First-principles data

We ran r2SCAN meta-GGA on AgRh₃Sc₄ [P4/mmm] and found that its 400–700 nm absorption cross section per volume of a sphere in water in the small-particle limit is 24 μm²/μm³ and its 700–1350 nm absorption cross section per volume of a sphere in water in the small-particle limit is 6.0 μm²/μm³.

We ran r2SCAN meta-GGA on GaPtY₂ [P2₁/m] and found that its 400–700 nm absorption cross section per volume of a sphere in water in the small-particle limit is 27 μm²/μm³ and its 700–1350 nm absorption cross section per volume of a sphere in water in the small-particle limit is 5.9 μm²/μm³.

We ran r2SCAN meta-GGA on BiIn₅Mg₆ [Cmmm] and found that its 400–700 nm absorption cross section per volume of a sphere in water in the small-particle limit is 7.5 μm²/μm³ and its 700–1350 nm absorption cross section per volume of a sphere in water in the small-particle limit is 2.5 μm²/μm³.

We ran r2SCAN meta-GGA on Nb₄CuS₈ [P6₃/mmc] and found that its 400–700 nm absorption cross section per volume of a sphere in water in the small-particle limit is 5.2 μm²/μm³ and its 700–1350 nm absorption cross section per volume of a sphere in water in the small-particle limit is 7.2 μm²/μm³.

When TbAsSe [Pnma] is calculated with r2SCAN meta-GGA, the 400–700 nm absorption cross section per volume of a sphere in water in the small-particle limit is 13 μm²/μm³ and the 700–1350 nm absorption cross section per volume of a sphere in water in the small-particle limit is 3.3 μm²/μm³.

When Ga₂NbTa [Pmc2₁] is calculated with r2SCAN meta-GGA, the 400–700 nm absorption cross section per volume of a sphere in water in the small-particle limit is 13 μm²/μm³ and the 700–1350 nm absorption cross section per volume of a sphere in water in the small-particle limit is 4.9 μm²/μm³.

When WP₂ [C2/m] is calculated with r2SCAN meta-GGA, the 400–700 nm absorption cross section per volume of a sphere in water in the small-particle limit is 6.9 μm²/μm³ and the 700–1350 nm absorption cross section per volume of a sphere in water in the small-particle limit is 4.6 μm²/μm³.

We ran r2SCAN meta-GGA on Mg2RhIn [P4/mmm] and found that its 400–700 nm absorption cross section per volume of a sphere in water in the small-particle limit is 19 μm²/μm³ and its 700–1350 nm absorption cross section per volume of a sphere in water in the small-particle limit is 3.4 μm²/μm³.

We ran r2SCAN meta-GGA on Bi₂Au₃Pd₄ [C2/m] and found that its 400–700 nm absorption cross section per volume of a sphere in water in the small-particle limit is 18 μm²/μm³ and its 700–1350 nm absorption cross section per volume of a sphere in water in the small-particle limit is 5.3 μm²/μm³.

We ran r2SCAN meta-GGA on ZnCuIr₂ [C2/m] and found that its 400–700 nm absorption cross section per volume of a sphere in water in the small-particle limit is 13 μm²/μm³ and its 700–1350 nm absorption cross section per volume of a sphere in water in the small-particle limit is 4.7 μm²/μm³.

When AlV₃B₄ [Pmmm] is calculated with r2SCAN meta-GGA, the 400–700 nm absorption cross section per volume of a sphere in water in the small-particle limit is 12 μm²/μm³ and the 700–1350 nm absorption cross section per volume of a sphere in water in the small-particle limit is 5.3 μm²/μm³.

We ran r2SCAN meta-GGA on ScAgIn [P63/mmc] and found that its 400–700 nm absorption cross section per volume of a sphere in water in the small-particle limit is 21 μm²/μm³ and its 700–1350 nm absorption cross section per volume of a sphere in water in the small-particle limit is 4.8 μm²/μm³.

We ran r2SCAN meta-GGA on GaV₁₂As₃ [Pmmm] and found that its 400–700 nm absorption cross section per volume of a sphere in water in the small-particle limit is 9.7 μm²/μm³ and its 700–1350 nm absorption cross section per volume of a sphere in water in the small-particle limit is 3.3 μm²/μm³.

When Pd₂IrRu [R3m] is calculated with r2SCAN meta-GGA, the 400–700 nm absorption cross section per volume of a sphere in water in the small-particle limit is 8.7 μm²/μm³ and the 700–1350 nm absorption cross section per volume of a sphere in water in the small-particle limit is 2.4 μm²/μm³.

When Sc₂GeAs [R3̄m] is calculated with r2SCAN meta-GGA, the 400–700 nm absorption cross section per volume of a sphere in water in the small-particle limit is 17 μm²/μm³ and the 700–1350 nm absorption cross section per volume of a sphere in water in the small-particle limit is 7.4 μm²/μm³.

When AgPd₃Ba₂ [R3̄m] is calculated with r2SCAN meta-GGA, the 400–700 nm absorption cross section per volume of a sphere in water in the small-particle limit is 16 μm²/μm³ and the 700–1350 nm absorption cross section per volume of a sphere in water in the small-particle limit is 6.4 μm²/μm³.

When Y3Mg3NiPt2 [P-62m] is calculated with r2SCAN meta-GGA, the 400–700 nm absorption cross section per volume of a sphere in water in the small-particle limit is 21 μm²/μm³ and the 700–1350 nm absorption cross section per volume of a sphere in water in the small-particle limit is 6.4 μm²/μm³.

We ran r2SCAN meta-GGA on Zn₆CuRu [Cmmm] and found that its 400–700 nm absorption cross section per volume of a sphere in water in the small-particle limit is 13 μm²/μm³ and its 700–1350 nm absorption cross section per volume of a sphere in water in the small-particle limit is 5.2 μm²/μm³.

When Hf₆C₂N₃ [P3̄1m] is calculated with r2SCAN meta-GGA, the 400–700 nm absorption cross section per volume of a sphere in water in the small-particle limit is 15 μm²/μm³ and the 700–1350 nm absorption cross section per volume of a sphere in water in the small-particle limit is 4.6 μm²/μm³.

We ran r2SCAN meta-GGA on Sc2MgGa2 [P4/mbm] and found that its 400–700 nm absorption cross section per volume of a sphere in water in the small-particle limit is 22 μm²/μm³ and its 700–1350 nm absorption cross section per volume of a sphere in water in the small-particle limit is 7.0 μm²/μm³.

We ran r2SCAN meta-GGA on Al₂Ga₃ [P1̄] and found that its 400–700 nm absorption cross section per volume of a sphere in water in the small-particle limit is 1.9 μm²/μm³ and its 700–1350 nm absorption cross section per volume of a sphere in water in the small-particle limit is 0.57 μm²/μm³.

We ran r2SCAN meta-GGA on AlMnCo₂ [P4/mmm] and found that its 400–700 nm absorption cross section per volume of a sphere in water in the small-particle limit is 9.5 μm²/μm³ and its 700–1350 nm absorption cross section per volume of a sphere in water in the small-particle limit is 7.0 μm²/μm³.

We ran r2SCAN meta-GGA on Al₄Ag₄Sr [I4/m] and found that its 400–700 nm absorption cross section per volume of a sphere in water in the small-particle limit is 13 μm²/μm³ and its 700–1350 nm absorption cross section per volume of a sphere in water in the small-particle limit is 3.4 μm²/μm³.

We ran r2SCAN meta-GGA on Ru₂ThGe₂ [I4/mmm] and found that its 400–700 nm absorption cross section per volume of a sphere in water in the small-particle limit is 12 μm²/μm³ and its 700–1350 nm absorption cross section per volume of a sphere in water in the small-particle limit is 6.9 μm²/μm³.